Relaxed structures from a DFT study of interstitial B in a stack of amorphous HfO2 between TiN(001) electrodes

They can include metastable forms and reference structures, such as a clean host or a free molecule. Learned potentials proposed many of the starting structures, and made any amorphous part.

A periodic cell (BHf53N65O106Ti65), relaxed in r2SCAN:
290
Lattice="10.79 0 0 0 10.79 0 -0.3902 -0.1193 27.2244" pbc="T T T"
N 4.483 1.156 0.048
Ti 5.702 5.718 0.025
N 7.775 6.141 0.05
N 1.149 6.937 0.026
N 0.321 0.308 0.056
Ti 2.404 0.717 0.053
Ti 6.534 1.669 0.069
N 8.625 1.985 0.067
Ti 10.69 2.307 0.09
Ti 8.164 4.062 0.063
Ti 1.62 4.918 0.054
Ti 9.851 6.548 0.087
Ti 3.242 7.332 0.053
Ti 7.322 8.136 0.067
Ti 0.747 9.032 0.1
Ti 4.876 9.877 0.073
Ti 9.073 10.77 0.116
N 2.403 0.733 2.128
Ti 4.478 1.154 2.124
N 6.543 1.574 2.142
N 10.701 2.39 2.13
Ti 2 2.8 2.082
N 4.057 3.227 2.095
Ti 6.122 3.633 2.087
N 8.2 4.058 2.137
Ti 10.288 4.471 2.083
N 1.573 4.874 2.111
Ti 3.63 5.299 2.083
N 5.711 5.714 2.099
Ti 7.78 6.132 2.137
N 9.861 6.541 2.141
Ti 1.154 6.939 2.135
N 3.232 7.367 2.108
Ti 5.317 7.79 2.116
N 7.371 8.21 2.124
Ti 9.441 8.611 2.079
N 0.742 9.031 2.149
Ti 2.824 9.445 2.055
N 4.883 9.867 2.139
Ti 6.94 10.302 2.065
Ti 0.326 0.33 2.159
Ti 8.617 1.986 2.151
N 9.035 10.704 2.15
Ti 2.401 0.728 4.24
N 4.47 1.151 4.249
Ti 10.701 2.394 4.226
N 1.979 2.805 4.216
Ti 4.048 3.232 4.234
N 6.128 3.64 4.245
N 10.285 4.47 4.216
Ti 1.573 4.875 4.209
N 3.639 5.298 4.226
Ti 5.708 5.716 4.235
N 7.797 6.132 4.238
Ti 9.868 6.549 4.249
N 1.154 6.962 4.222
Ti 3.231 7.384 4.21
N 5.306 7.795 4.211
Ti 7.382 8.221 4.234
N 9.457 8.622 4.243
Ti 0.739 9.046 4.232
N 2.814 9.453 4.234
Ti 4.891 9.859 4.242
N 6.963 10.281 4.238
N 0.323 0.318 4.263
Ti 6.547 1.553 4.27
N 8.623 1.977 4.258
Ti 8.21 4.053 4.252
Ti 9.034 10.69 4.27
N 2.387 0.749 6.347
Ti 1.978 2.797 6.348
N 4.048 3.224 6.307
Ti 6.132 3.622 6.343
N 8.21 4.043 6.342
Ti 10.288 4.47 6.332
N 1.564 4.886 6.343
N 5.724 5.719 6.293
N 9.878 6.539 6.334
Ti 1.141 6.98 6.3
N 3.231 7.381 6.301
Ti 5.324 7.797 6.308
N 7.398 8.21 6.338
N 0.736 9.044 6.335
N 4.893 9.872 6.339
Ti 0.314 0.319 6.365
Ti 4.467 1.172 6.387
N 6.548 1.561 6.36
Ti 8.608 1.983 6.369
N 10.69 2.391 6.373
Ti 3.646 5.286 6.377
Ti 7.806 6.112 6.352
Ti 9.487 8.614 6.385
Ti 2.79 9.47 6.411
Ti 6.977 10.291 6.397
N 9.039 10.694 6.383
Ti 3.903 3.25 8.312
Ti 5.715 5.886 8.285
Ti 3.228 7.369 8.279
Ti 2.328 0.758 8.411
Ti 6.584 1.432 8.411
Ti 8.351 4.004 8.381
N 10.296 4.469 8.447
Ti 1.49 4.892 8.425
Ti 9.968 6.533 8.385
N 1.18 6.976 8.425
Ti 7.396 8.248 8.395
Ti 0.73 9.006 8.39
Ti 4.942 9.787 8.379
N 4.451 1.184 8.55
Ti -0.067 2.434 8.504
N 1.95 2.822 8.497
N 7.818 6.107 8.484
N 5.313 7.807 8.459
N 2.83 9.436 8.529
Ti 9.047 10.689 8.457
N 0.32 0.326 8.576
N 8.584 1.957 8.553
N 6.117 3.626 8.625
N 3.643 5.336 8.561
N 9.504 8.605 8.582
N 6.977 10.236 8.598
B 5.641 4.042 9.883
O 5.813 5.339 10.404
O 10.418 2.291 10.524
O 4.521 3.422 10.522
O 8.259 4.045 10.464
O 7.643 8.119 10.5
O 0.763 9.214 10.532
O 2.442 0.574 10.633
O 6.546 1.258 10.6
O 1.626 5.141 10.623
Hf 7.844 5.991 10.599
O 9.867 6.476 10.626
Hf 2.823 9.265 10.636
Hf 4.448 1.32 10.677
Hf 3.571 5.429 10.727
O 4.798 10.056 10.672
O 9.011 10.637 10.719
O 3.475 7.387 11.104
Hf 0.314 0.577 11.199
Hf 8.364 2.19 11.204
Hf 9.732 8.518 11.172
Hf 6.798 9.876 11.271
Hf 0.501 5.586 12.234
O 5.713 8.448 12.528
O 8.331 9.007 12.648
O 4.088 1.74 12.697
O 7.236 3.033 12.695
O 7.616 6.106 12.658
O 1.28 1.351 12.806
O 9.587 1.554 12.809
O 4.207 5.428 12.769
O 10.467 7.408 12.804
O 2.648 9.269 12.819
O -0.111 9.91 12.785
O 6.95 0.238 12.978
O 9.99 4.316 13.005
O 1.894 4.003 13.071
Hf 3.983 7.512 13.291
O 1.868 6.611 13.522
Hf 2.809 0.455 13.744
Hf 3.818 3.631 13.733
Hf 7.766 4.457 13.85
Hf 7.198 7.76 13.812
Hf 8.963 10.653 13.811
Hf 0.403 2.836 13.968
Hf 0.828 8.479 14.135
O 5.467 7.183 14.687
O 4.434 10.275 14.707
Hf 6.118 0.701 14.816
O 2.446 2.198 14.842
O 6.199 4.696 15.034
O 7.395 9.385 15.03
O 4.992 2.32 15.12
O 8.055 1.181 15.164
O 2.934 7.894 15.18
O 1.753 10.164 15.16
O 8.152 6.522 15.349
O 9.96 9.566 15.292
O 8.915 3.86 15.392
O 0.568 4.622 15.431
O -0.083 1.542 15.497
O 3.432 4.531 15.512
Hf 2.026 5.987 15.619
O 0.282 7.158 15.791
Hf 9.729 5.495 16.41
Hf 6.188 6.18 16.384
Hf 3.767 9.404 16.453
Hf 3.533 2.598 16.623
O 6.199 -0.065 16.748
Hf 9.036 2.283 16.665
Hf 0.414 10.62 16.653
Hf 8.029 9.59 16.959
O 3.289 0.65 17.068
O 4.792 7.742 17.12
O 9.338 0.4 17.392
O 7.358 2.399 17.677
O 10.197 3.635 17.704
O 7.667 5.251 17.685
O 2.093 6.359 17.683
O 1.974 9.282 17.7
O 5.011 5.172 17.798
O 7.258 7.855 17.85
O 4.941 2.493 18.034
O 2.368 3.585 17.994
O 10.121 9.087 17.986
O 1.027 1.09 18.12
O 10.048 6.4 18.269
Hf 0.791 7.735 18.532
O 4.482 9.86 18.481
Hf 5.955 0.808 18.691
Hf 6.394 3.84 18.692
O 7.579 10.402 18.852
Hf 3.288 5.22 18.959
Hf 2.676 0.094 19.064
Hf 0.686 2.873 19.132
Hf 5.383 8.08 19.06
Hf 8.314 6.505 19.415
Hf 9.524 10.374 19.615
O 9.737 1.595 19.776
O 3.795 7.037 19.931
O 6.823 2.108 20.082
O 6.377 6.607 20.084
O 0.713 10.035 20.098
O 4.433 0.99 20.186
O 4.696 4.21 20.225
O 7.639 4.528 20.22
O 8.644 8.466 20.192
O 1.956 1.629 20.42
O 2.064 4.358 20.405
O 1.148 7.081 20.393
O 10.348 3.805 20.564
O 5.958 9.338 20.599
O 3.055 9.634 20.758
Hf 8.537 2.795 20.87
O 9.367 6.242 21.196
Hf 3.431 2.845 21.504
Hf 0.442 5.351 21.518
Hf 5.739 5.367 21.692
Hf 1.509 -0.022 21.843
Hf 2.782 7.636 21.777
Hf 4.72 10.431 21.813
O 9.065 10.615 21.774
Hf 7.655 9.059 21.851
O 3.297 0.953 22.549
O 6.652 7.231 22.638
O 4.973 3.502 22.697
O 4.157 6.164 22.662
O 8.412 2.358 22.775
O 1.709 6.236 22.835
O 4.28 8.659 22.769
O 1.715 9.111 22.921
O 6.441 10.377 22.949
O 0.538 1.206 23.045
O 2.211 3.544 22.951
O 7.092 4.771 23.002
O 10.071 4.798 23.117
Hf 8.544 6.194 23.071
O 8.995 8.201 23.101
Hf 9.439 0.999 23.608
Hf 2.953 5.239 24.32
Hf 5.169 7.559 24.313
Hf 5.935 3.592 24.615
Hf 1.724 2.39 24.688
O 8.564 10.518 24.949
O 5.127 5.559 24.984
O 3.084 7.261 24.983
Hf 2.322 9.28 24.985
O 6.113 1.615 25.065
O 10.345 2.303 25.056
O 3.612 3.311 25.093
Hf 9.842 4.322 25.116
O 9.25 6.389 25.053
O 6.94 8.282 25.111
Hf 9.205 8.474 25.123
O 4.542 9.545 25.117
Hf 6.395 10.448 25.072
O 2.128 0.506 25.16
O 7.858 3.894 25.238
O 1.19 4.567 25.15
O 0.335 8.937 25.211
N 1.607 2.641 27.057
N 5.729 3.561 27.064
N 2.43 9.298 27.136
Ti 3.678 3.097 27.21
N 9.9 4.336 27.213
N 3.244 5.184 27.165
N 4.919 7.658 27.188
N 9.039 8.522 27.22
N 6.568 10.212 27.178

A periodic cell (BHf53N65O106Ti65), relaxed in r2SCAN:
290
Lattice="10.79 0 0 0 10.79 0 -0.3902 -0.1193 27.2244" pbc="T T T"
N 0.32 0.304 0.044
Ti 2.394 0.711 0.038
N 4.479 1.152 0.044
Ti 1.619 4.917 0.043
Ti 5.698 5.712 0.017
N 7.773 6.141 0.043
N 1.145 6.929 0.021
Ti 3.245 7.33 0.045
Ti 6.537 1.67 0.056
N 8.622 1.982 0.058
Ti 10.691 2.305 0.077
Ti 8.162 4.063 0.053
Ti 9.848 6.541 0.073
Ti 7.32 8.131 0.058
Ti 0.749 9.032 0.1
Ti 4.868 9.874 0.07
Ti 9.071 10.767 0.102
Ti 0.317 0.324 2.143
N 2.395 0.728 2.116
Ti 4.468 1.147 2.117
N 6.539 1.57 2.123
Ti 8.62 1.982 2.142
N 10.698 2.387 2.114
Ti 1.994 2.796 2.088
N 4.051 3.224 2.08
Ti 6.119 3.632 2.082
N 8.197 4.055 2.119
Ti 10.284 4.475 2.08
N 1.566 4.871 2.106
Ti 3.618 5.297 2.089
N 5.705 5.711 2.083
Ti 7.782 6.132 2.131
N 9.86 6.538 2.14
Ti 1.149 6.935 2.118
N 3.224 7.364 2.104
Ti 5.308 7.784 2.116
N 7.367 8.206 2.113
Ti 9.44 8.599 2.079
N 0.736 9.024 2.149
Ti 2.811 9.438 2.066
N 4.876 9.86 2.124
Ti 6.942 10.299 2.065
N 9.034 10.698 2.136
N 0.315 0.314 4.249
Ti 2.386 0.727 4.236
N 4.461 1.148 4.233
Ti 6.538 1.55 4.24
N 8.612 1.972 4.231
Ti 10.687 2.391 4.199
N 1.973 2.802 4.212
Ti 4.045 3.226 4.208
N 6.119 3.635 4.201
Ti 8.197 4.052 4.217
N 10.274 4.463 4.214
Ti 1.567 4.872 4.22
N 3.632 5.291 4.216
Ti 5.695 5.71 4.21
N 7.785 6.125 4.226
N 1.148 6.958 4.248
Ti 3.213 7.374 4.212
N 5.298 7.786 4.204
Ti 7.381 8.211 4.225
N 9.45 8.614 4.242
Ti 0.729 9.033 4.221
N 2.807 9.449 4.231
Ti 4.88 9.86 4.219
N 6.955 10.276 4.223
Ti 9.865 6.544 4.266
Ti 9.034 10.681 4.255
N 2.377 0.74 6.35
N 6.533 1.552 6.335
Ti 8.595 1.97 6.324
Ti 1.953 2.803 6.321
N 4.037 3.217 6.325
Ti 6.116 3.612 6.304
N 8.194 4.037 6.32
Ti 10.285 4.452 6.324
N 5.705 5.706 6.296
Ti 7.798 6.109 6.329
N 3.238 7.373 6.29
Ti 5.329 7.813 6.279
N 7.39 8.2 6.335
N 0.723 9.051 6.348
N 4.883 9.872 6.339
Ti 0.305 0.331 6.354
Ti 4.458 1.164 6.367
N 10.673 2.385 6.353
N 1.555 4.869 6.37
Ti 3.628 5.268 6.352
N 9.867 6.531 6.355
Ti 1.142 6.964 6.382
Ti 9.458 8.611 6.38
Ti 2.792 9.46 6.385
Ti 6.962 10.276 6.359
N 9.027 10.684 6.375
Ti 3.331 7.371 8.282
Ti 2.322 0.8 8.411
Ti 6.538 1.535 8.397
Ti 4.056 3.295 8.402
N 6.113 3.617 8.354
Ti 8.194 3.962 8.382
N 10.256 4.428 8.421
Ti 5.73 5.723 8.357
Ti 9.805 6.463 8.399
N 5.322 7.796 8.385
Ti 7.371 8.235 8.401
Ti 4.922 9.818 8.405
N 0.287 0.359 8.465
N 4.441 1.185 8.531
N 8.559 1.949 8.486
Ti 10.629 2.416 8.527
N 1.949 2.779 8.456
Ti 1.505 4.74 8.48
N 3.647 5.327 8.531
N 7.762 6.091 8.484
Ti 0.725 9.073 8.462
N 2.864 9.527 8.456
N 6.948 10.248 8.533
Ti 9.006 10.703 8.46
B 1.15 6.937 8.606
N 9.469 8.625 8.563
N 1.772 7.589 9.644
O 8.149 4.007 10.435
O 5.737 5.71 10.389
O 10.334 2.29 10.487
O 7.597 8.136 10.481
O 2.419 0.552 10.611
O 6.489 1.284 10.574
O 4.087 3.33 10.57
O 1.704 5.056 10.589
Hf 7.691 5.944 10.647
O 9.786 6.479 10.584
O 0.603 9.498 10.557
O 4.774 10.006 10.603
Hf 4.38 1.375 10.712
Hf 2.726 9.107 10.651
O 8.92 10.679 10.712
Hf 3.774 5.352 10.758
Hf 9.698 8.504 11.122
Hf 0.285 0.64 11.302
Hf 8.268 2.179 11.266
O 3.666 7.372 11.33
Hf 6.746 9.876 11.288
Hf 0.58 5.591 12.151
O 5.756 8.531 12.621
O 8.372 9.002 12.649
O 7.634 6.111 12.692
O 10.572 7.453 12.701
O 1.304 1.442 12.826
O 4.157 1.611 12.78
O 9.584 1.58 12.823
O 7.223 3.047 12.767
O 4.266 5.352 12.843
O 2.591 9.253 12.836
O -0.083 9.98 12.919
O 6.997 0.288 12.952
O 10.034 4.368 12.981
O 1.891 4.016 13.108
Hf 4.028 7.486 13.313
O 1.896 6.595 13.545
Hf 2.766 0.418 13.75
Hf 3.795 3.574 13.713
Hf 7.238 7.78 13.832
Hf 8.969 10.663 13.837
Hf 7.797 4.478 13.896
Hf 0.386 2.906 14.016
Hf 0.864 8.458 14.121
O 5.534 7.14 14.71
O 4.415 10.287 14.731
Hf 6.095 0.716 14.779
O 2.455 2.176 14.876
O 7.365 9.419 15.018
O 5.016 2.346 15.147
O 8.037 1.179 15.199
O 6.311 4.673 15.162
O 2.957 7.895 15.211
O 1.743 10.14 15.198
O 9.022 3.849 15.362
O 8.219 6.535 15.37
O 9.874 9.584 15.393
O -0.095 1.524 15.505
O 3.468 4.52 15.507
O 0.62 4.609 15.481
Hf 2.074 5.983 15.617
O 0.303 7.149 15.783
Hf 9.78 5.511 16.42
Hf 6.246 6.208 16.418
Hf 3.776 9.413 16.47
Hf 3.551 2.612 16.62
O 6.194 -0.04 16.743
Hf 9.038 2.286 16.663
Hf 0.408 10.623 16.667
Hf 8.042 9.629 16.931
O 3.316 0.664 17.102
O 4.816 7.768 17.134
O 9.347 0.431 17.458
O 7.366 2.411 17.684
O 10.205 3.628 17.72
O 7.718 5.256 17.718
O 2.119 6.379 17.693
O 1.993 9.296 17.731
O 5.045 5.214 17.834
O 7.288 7.865 17.841
O 2.384 3.603 18.004
O 10.145 9.101 18.007
O 1.039 1.1 18.132
O 4.95 2.526 18.057
O 10.084 6.409 18.285
Hf 0.817 7.752 18.547
O 4.501 9.876 18.511
Hf 5.96 0.825 18.676
Hf 6.415 3.852 18.698
O 7.567 10.401 18.858
Hf 3.307 5.234 18.954
Hf 2.687 0.11 19.064
Hf 0.695 2.885 19.131
Hf 5.409 8.099 19.06
Hf 8.337 6.518 19.411
Hf 9.525 10.388 19.599
O 9.764 1.6 19.825
O 3.82 7.052 19.949
O 6.845 2.119 20.086
O 6.407 6.638 20.101
O 0.712 10.04 20.115
O 4.446 1.018 20.21
O 4.708 4.221 20.239
O 8.658 8.484 20.201
O 7.634 4.548 20.253
O 1.965 1.639 20.432
O 2.083 4.371 20.415
O 1.169 7.093 20.409
O 10.354 3.832 20.557
O 5.959 9.342 20.628
O 3.063 9.651 20.775
Hf 8.548 2.81 20.88
O 9.386 6.259 21.201
Hf 3.447 2.85 21.483
Hf 0.461 5.361 21.513
Hf 5.758 5.38 21.68
Hf 1.508 -0.012 21.838
Hf 2.799 7.644 21.772
Hf 7.658 9.067 21.847
Hf 4.721 10.451 21.82
O 9.066 10.623 21.803
O 3.296 0.967 22.571
O 4.979 3.507 22.703
O 4.176 6.176 22.67
O 6.66 7.245 22.652
O 8.42 2.374 22.791
O 1.726 6.243 22.84
O 4.272 8.677 22.796
O 2.22 3.553 22.946
O 1.707 9.119 22.925
O 0.541 1.22 23.049
O 7.093 4.787 23.017
O 6.445 10.389 22.961
O 10.082 4.804 23.116
Hf 8.555 6.202 23.062
O 9.001 8.207 23.106
Hf 9.435 0.987 23.591
Hf 2.957 5.234 24.303
Hf 5.174 7.556 24.307
Hf 1.724 2.384 24.65
Hf 5.935 3.595 24.598
O 5.123 5.553 24.991
O 3.084 7.259 24.992
Hf 2.327 9.276 24.956
O 8.567 10.519 24.963
O 6.112 1.616 25.07
O 10.354 2.3 25.059
O 3.61 3.304 25.093
Hf 9.841 4.311 25.1
O 1.195 4.554 25.149
O 9.253 6.388 25.053
O 6.944 8.283 25.118
Hf 9.211 8.472 25.116
O 4.544 9.546 25.133
Hf 6.397 10.449 25.064
O 2.126 0.502 25.164
O 7.859 3.888 25.239
O 0.343 8.928 25.217
N 1.605 2.637 27.067
N 5.724 3.558 27.059
N 2.429 9.295 27.131
Ti 3.671 3.091 27.199
N 9.902 4.334 27.203
N 3.237 5.181 27.171
N 4.917 7.654 27.186
N 9.037 8.518 27.218
N 6.563 10.211 27.176

A periodic cell (BHf53N65O106Ti65), relaxed in r2SCAN:
290
Lattice="10.79 0 0 0 10.79 0 -0.3902 -0.1193 27.2244" pbc="T T T"
Ti 2.402 0.699 0.046
N 4.482 1.14 0.043
Ti 1.618 4.909 0.044
Ti 5.699 5.71 0.023
N 7.776 6.134 0.038
N 1.148 6.924 0.037
Ti 3.242 7.322 0.047
N 0.323 0.295 0.052
Ti 6.537 1.657 0.063
N 8.625 1.974 0.055
Ti 10.692 2.297 0.084
Ti 8.167 4.05 0.06
Ti 9.848 6.538 0.077
Ti 7.322 8.129 0.063
Ti 0.748 9.023 0.096
Ti 4.872 9.865 0.074
Ti 9.075 10.76 0.111
Ti 0.327 0.31 2.148
N 2.401 0.717 2.127
Ti 4.474 1.138 2.119
N 6.543 1.562 2.129
Ti 8.624 1.97 2.14
N 10.701 2.374 2.123
Ti 1.996 2.779 2.082
N 4.056 3.214 2.079
Ti 6.124 3.623 2.088
N 8.201 4.047 2.121
Ti 10.293 4.463 2.076
N 1.573 4.86 2.107
Ti 3.623 5.287 2.068
N 5.709 5.702 2.087
Ti 7.779 6.126 2.121
N 9.862 6.53 2.134
Ti 1.154 6.931 2.136
N 3.228 7.355 2.112
Ti 5.31 7.777 2.121
N 7.369 8.196 2.119
Ti 9.45 8.599 2.077
Ti 2.813 9.43 2.051
N 4.879 9.852 2.135
Ti 6.944 10.285 2.066
N 9.039 10.689 2.146
N 0.741 9.017 2.156
Ti 2.399 0.708 4.248
N 4.472 1.137 4.244
Ti 6.548 1.536 4.244
N 8.618 1.963 4.244
Ti 10.697 2.372 4.214
N 1.985 2.785 4.205
Ti 4.052 3.215 4.19
N 6.126 3.623 4.205
Ti 8.204 4.041 4.211
N 10.281 4.45 4.205
Ti 1.58 4.853 4.22
N 3.642 5.281 4.22
Ti 5.698 5.701 4.199
N 7.786 6.115 4.224
Ti 9.862 6.54 4.247
N 1.151 6.944 4.241
Ti 3.233 7.369 4.232
N 5.307 7.779 4.211
Ti 7.381 8.204 4.229
N 9.451 8.61 4.234
N 2.816 9.437 4.24
Ti 4.884 9.846 4.236
N 6.96 10.269 4.237
N 0.322 0.306 4.257
Ti 0.741 9.037 4.26
Ti 9.036 10.674 4.264
N 6.549 1.543 6.34
Ti 1.973 2.788 6.323
N 4.054 3.203 6.316
Ti 6.131 3.592 6.313
N 8.203 4.028 6.314
Ti 10.28 4.446 6.315
N 1.568 4.863 6.306
N 5.721 5.697 6.286
Ti 7.801 6.095 6.338
N 9.861 6.527 6.29
Ti 1.145 6.955 6.305
N 3.234 7.355 6.318
Ti 5.311 7.796 6.302
N 7.387 8.194 6.332
N 4.89 9.857 6.346
Ti 0.314 0.302 6.375
N 2.391 0.729 6.354
Ti 4.477 1.152 6.388
Ti 8.601 1.968 6.351
N 10.688 2.372 6.356
Ti 3.654 5.261 6.386
Ti 9.477 8.61 6.371
N 0.74 9.026 6.35
Ti 2.807 9.439 6.426
Ti 6.965 10.274 6.394
N 9.035 10.682 6.378
Ti 1.541 4.72 8.301
Ti 5.728 5.702 8.333
Ti 9.811 6.501 8.277
Ti 3.349 7.354 8.298
Ti 2.35 0.804 8.415
Ti 6.568 1.542 8.404
Ti 4.069 3.284 8.393
N 6.132 3.617 8.39
Ti 8.223 3.986 8.376
N 10.289 4.458 8.404
N 5.33 7.781 8.429
Ti 7.37 8.208 8.381
Ti 0.693 9.106 8.393
Ti 4.947 9.807 8.398
N 8.583 1.955 8.543
Ti 10.658 2.404 8.486
N 1.966 2.792 8.452
N 3.618 5.321 8.538
N 7.804 6.098 8.477
N 9.496 8.596 8.543
N 2.83 9.404 8.549
Ti 9.023 10.68 8.452
N 0.314 0.33 8.596
N 4.46 1.166 8.552
N 6.969 10.232 8.614
N 1.16 6.946 8.684
B 0.767 6.369 9.911
O 10.405 2.311 10.519
O 8.26 4.098 10.468
O 5.731 5.718 10.458
O 10.283 6.558 10.538
O 7.743 8.101 10.517
O 0.775 9.239 10.54
O 2.46 0.588 10.633
O 6.557 1.311 10.596
O 4.01 3.36 10.631
O 1.542 5.429 10.621
Hf 7.62 5.98 10.613
Hf 4.462 1.431 10.695
Hf 3.804 5.354 10.696
Hf 2.868 9.272 10.651
O 4.814 10.064 10.672
O 9.036 10.623 10.717
Hf 0.333 0.603 11.171
Hf 8.342 2.253 11.219
O 3.43 7.389 11.152
Hf 9.753 8.583 11.235
Hf 6.802 9.889 11.247
Hf 0.536 5.573 12.456
O 5.74 8.444 12.517
O 7.232 3.063 12.727
O 7.704 6.132 12.674
O 8.329 9.048 12.667
O 1.294 1.359 12.793
O 9.594 1.578 12.817
O 4.178 1.653 12.786
O 4.206 5.432 12.819
O 2.643 9.28 12.842
O -0.11 9.92 12.784
O 10.417 7.394 12.881
O 6.959 0.268 12.954
O 1.866 4.018 13.028
O 9.965 4.295 13.04
Hf 3.996 7.512 13.278
O 1.88 6.64 13.598
Hf 2.815 0.431 13.736
Hf 3.803 3.612 13.703
Hf 7.217 7.782 13.824
Hf 8.956 10.688 13.823
Hf 7.778 4.484 13.882
Hf 0.393 2.79 13.965
Hf 0.823 8.504 14.178
O 5.49 7.206 14.693
O 4.438 10.292 14.724
Hf 6.095 0.747 14.775
O 2.436 2.214 14.825
O 7.392 9.417 15.028
O 4.996 2.375 15.141
O 6.229 4.73 15.076
O 8.034 1.217 15.162
O 2.958 7.92 15.209
O 1.748 10.181 15.182
O 9.962 9.583 15.288
O 8.923 3.888 15.42
O 0.57 4.701 15.384
O 8.179 6.555 15.371
O -0.101 1.543 15.497
O 3.42 4.54 15.478
Hf 2.065 6.03 15.682
O 0.314 7.21 15.849
Hf 9.744 5.523 16.426
Hf 6.204 6.219 16.405
Hf 3.781 9.43 16.467
Hf 3.53 2.625 16.616
O 6.186 -0.028 16.736
Hf 9.026 2.304 16.676
Hf 0.402 10.62 16.674
Hf 7.997 9.62 16.963
O 3.298 0.679 17.079
O 4.795 7.765 17.133
O 9.323 0.415 17.391
O 7.35 2.426 17.681
O 10.211 3.655 17.696
O 7.673 5.274 17.705
O 2.104 6.39 17.727
O 1.974 9.306 17.714
O 5.008 5.203 17.806
O 7.252 7.875 17.853
O 4.929 2.531 18.042
O 2.361 3.619 17.984
O 10.115 9.11 17.992
O 1.024 1.11 18.116
O 10.055 6.419 18.29
O 4.487 9.881 18.493
Hf 0.787 7.768 18.556
Hf 5.941 0.838 18.682
Hf 6.39 3.867 18.699
O 7.559 10.425 18.857
Hf 3.293 5.229 18.98
Hf 2.676 0.113 19.066
Hf 0.688 2.891 19.134
Hf 5.376 8.092 19.076
Hf 8.314 6.519 19.424
Hf 9.508 10.39 19.621
O 9.73 1.61 19.771
O 3.795 7.047 19.95
O 6.818 2.128 20.081
O 6.375 6.618 20.087
O 0.7 10.037 20.096
O 4.431 1.008 20.195
O 4.697 4.222 20.233
O 7.633 4.544 20.235
O 8.636 8.481 20.193
O 1.949 1.636 20.42
O 2.061 4.359 20.41
O 1.146 7.095 20.412
O 10.341 3.822 20.555
O 5.954 9.34 20.612
O 3.051 9.645 20.758
Hf 8.532 2.808 20.872
O 9.368 6.255 21.203
Hf 3.432 2.845 21.508
Hf 0.441 5.358 21.522
Hf 5.742 5.374 21.699
Hf 1.502 -0.024 21.842
Hf 2.778 7.638 21.788
Hf 4.715 10.437 21.818
O 9.058 10.622 21.773
Hf 7.65 9.063 21.858
O 3.288 0.957 22.554
O 6.65 7.233 22.639
O 4.971 3.505 22.7
O 4.158 6.168 22.671
O 8.408 2.361 22.775
O 1.71 6.232 22.842
O 4.274 8.666 22.776
O 1.707 9.112 22.921
O 0.53 1.206 23.04
O 2.21 3.543 22.952
O 7.093 4.773 23.007
O 6.438 10.382 22.951
O 10.067 4.796 23.113
Hf 8.542 6.195 23.074
O 8.994 8.204 23.102
Hf 9.433 1 23.608
Hf 2.955 5.23 24.326
Hf 5.165 7.553 24.316
Hf 5.934 3.585 24.619
Hf 1.725 2.383 24.683
O 8.564 10.512 24.948
O 5.126 5.553 24.984
O 3.083 7.255 24.985
Hf 2.321 9.272 24.985
O 6.114 1.605 25.061
O 10.345 2.296 25.054
O 3.61 3.299 25.09
Hf 9.84 4.313 25.111
O 1.188 4.557 25.147
O 9.254 6.384 25.051
O 6.941 8.274 25.109
Hf 9.208 8.47 25.123
O 4.543 9.537 25.122
Hf 6.396 10.438 25.073
O 2.124 0.498 25.155
O 7.859 3.884 25.234
O 0.338 8.922 25.21
N 1.606 2.632 27.057
N 5.728 3.548 27.051
N 3.239 5.176 27.147
N 2.431 9.286 27.135
Ti 3.674 3.085 27.211
N 9.901 4.326 27.207
N 4.918 7.649 27.187
N 9.037 8.512 27.22
N 6.567 10.202 27.177
